[AM05] CrAs in Pnma (remark: in its own antiferromagnetic order): net magnetic moment μ = 0.00 μB/atom; vs expt.: CrAs (zincblende, F-43m): saturation moment per atom 1.5 μB (film, 300 K, epitaxial on GaAs(001), field in plane, SQUID magnetometry)
[LAK] full-Heusler Ru2VGe (remark: in its own antiferromagnetic order): net magnetic moment μ = 0.00 μB/atom